DFT results

HSE06 predicts that YTeF (R-3m, no. 166) has a lowest optical phonon at the zone centre (negative if imaginary) of 28.16 cm⁻¹.
GGA-PBEsol gives ordered Sn0.5Ge1.5C (P3m1, no. 156) ((0001) in-plane biaxial strain of +0.8%) a lowest optical phonon at the zone centre (negative if imaginary) of 66.33 cm⁻¹.
r²SCAN predicts that CsAlH4 (F-43m) has a lowest optical phonon at the zone centre (negative if imaginary) of -30.01 cm⁻¹, a mean electronic relative permittivity of 2.370, a long-wavelength refractive index (mean over directions) of 1.540 and a birefringence (extraordinary less ordinary index) of 0.000.
r²SCAN predicts that gold(I) cyanide (P6mm, no. 183) (remark: doubtful: it includes the strain energy of another functional's geometry) has a formation energy of 0.3 eV per atom.
PET-OMat-S (machine-learned potential) gives GaCuMg (P-62m, no. 189) an elastic constant C44 of 34.43 GPa, a Poisson's ratio (Hill average) of 0.346, a longitudinal speed of sound in a polycrystal of 4.456 km/s, a transverse speed of sound in a polycrystal of 2.161 km/s and an elastic Debye temperature of 284.6 K.
r²SCAN gives AlInCu2S2Se2 (P1, no. 1) a mean electron effective mass of 0.15 electron masses.
r²SCAN gives ordered Zr0.25Ti0.75Si (Cm, no. 8) (uniaxial [100] strain of -2%) a longest distance from Zr to its first shell of neighbours of 2.860 Å and a mean transverse strain of 0.524 %.
HSE06 gives Mg3STe2 (P-3m1, no. 164) ((10-10) in-plane biaxial strain of +2%, no out-of-plane cell relaxation) a theoretical band gap of 1.0 eV.
PET-OMat-S (machine-learned potential) predicts that Pd4RuCo3Si4 (I-42m, no. 121) has a formation energy of -0.5 eV per atom.
GGA-PBEsol predicts that WHfN (P31m, no. 157) has a density of states within about 0.2 eV of the Fermi level of 0.296 states/eV per atom, a shear modulus (Hill average) of 155.8 GPa, a Young's modulus (Hill average) of 393.7 GPa, an elastic constant C11 of 485.7 GPa, an elastic constant C12 of 142.6 GPa and an elastic constant C13 of 195.2 GPa.
optB88-vdW gives SrMg2BiSb (Cmcm) a volume of 30 Å³ per atom.
PET-OMat-S+D3(BJ) (machine-learned potential) predicts that RuLaBa2O6 (R-3, no. 148) (uniaxial [0001] strain of +2%) (remark: not the ground state; without LO-TO splitting) has a highest zone-center phonon frequency of 720 cm⁻¹.
WC gives InCuSc (F-43m, no. 216) a formation energy of -0.3 eV per atom.
HSE06 gives AgSi (P21/m) (on the lattice of MgSi) a density of states within about 0.2 eV of the Fermi level of 0.159 states/eV per atom and a mean Fermi velocity of 11.25 10⁵ m/s.
LDA predicts that CsNa2SbSe4 (I-42m) has a hole mass (harmonic mean over directions) of 2.867 m_e.
HSE06 gives MgCdZn4Se2Te4 (C222) a formation energy of -0.7 eV per atom.